Calculated properties

a single Bi adatom on hydroxylated monoclinic HfO2(-111), with 2.3 terminal OH and 2.3 bridging OH per nm² (unreacted with the surface) was studied in rev-vdW-DF2 (remark: the same calculation in r2SCAN+rVV10 missed its lab check), where its binding energy relative to the free atom (positive = bound) equals 0.81 eV.